Calculated properties

Compound  Method  Result
Pm-3m MgPd(111) on Pmn21 Cu2CdSiSe4(010)  r2SCAN+rVV10  smallest cross-interface atomic separation 2.53 angstrom; interfacial dipole -0.163 eV
P63/mmc V2AlC(10-10) on Pnma LaAsTe(101)  r2SCAN+rVV10  smallest cross-interface atomic separation 2.40 angstrom; interfacial dipole 0.467 eV
film of FePt (001) [P4/mmm] on ZnGa<sub>2</sub>Se<sub>4</sub> (100) [I-4]  r2SCAN+rVV10  smallest cross-interface atomic separation 2.44 angstrom; interfacial dipole -1.33 eV
film of Cu (100) [Fm-3m] on Na<sub>2</sub>HgO<sub>2</sub> (001) [I4/mmm]  r2SCAN+rVV10  smallest cross-interface atomic separation 2.69 angstrom; interfacial dipole 1.78 eV
Im-3m Li(100) on P-421c Pd4Se(100), fit 2  r2SCAN+rVV10  smallest cross-interface atomic separation 2.36 angstrom
film of Ag (111) [Fm-3m] on Si<sub>3</sub>N<sub>4</sub> (10-10) [P31c]  r2SCAN+rVV10  smallest cross-interface atomic separation 2.22 angstrom; interfacial dipole -0.485 eV
Fm-3m Au(111) on Fddd Ag2SeO4(001)  r2SCAN+rVV10  smallest cross-interface atomic separation 2.37 angstrom; interfacial dipole -0.871 eV
film of YZn (100) [Pm-3m] on AlP (100) [F-43m]  r2SCAN+rVV10  smallest cross-interface atomic separation 2.57 angstrom; interfacial dipole -2.61 eV
P-6m2 LiPd(10-10) on R-3m CsICl2(01-12)  r2SCAN+rVV10  smallest cross-interface atomic separation 2.20 angstrom; interfacial dipole -0.541 eV
I4/mmm HfH2(101) on I-42d ZnGeP2(100)  r2SCAN+rVV10  smallest cross-interface atomic separation 2.02 angstrom; interfacial dipole -0.516 eV
Pm-3m AuZn(100) on Pa-3 MgSe2(100), fit 2  r2SCAN+rVV10  smallest cross-interface atomic separation 2.43 angstrom; interfacial dipole -0.467 eV
film of LiGa (110) [Fd-3m] on Sr<sub>2</sub>GeSe<sub>4</sub> (100) [Ama2]  r2SCAN+rVV10  smallest cross-interface atomic separation 2.46 angstrom; interfacial dipole 0.826 eV
Fm-3m Cu(110) on I-42d CuBSe2(110)  r2SCAN+rVV10  smallest cross-interface atomic separation 2.09 angstrom; interfacial dipole -0.128 eV
film of PtAl (110) [P2<sub>1</sub>3] on InAs (110) [F-43m]  r2SCAN+rVV10  smallest cross-interface atomic separation 2.49 angstrom; interfacial dipole 0.413 eV
film of LaRh (010) [Cmcm] on Ca<sub>2</sub>SnO<sub>4</sub> (010) [Pbam]  r2SCAN+rVV10  smallest cross-interface atomic separation 2.24 angstrom; interfacial dipole -1.71 eV
film of Bi<sub>4</sub>Se<sub>3</sub> (0001) [R-3m] on SrO (100) [Fm-3m]  r2SCAN+rVV10  smallest cross-interface atomic separation 3.32 angstrom; interfacial dipole 0.932 eV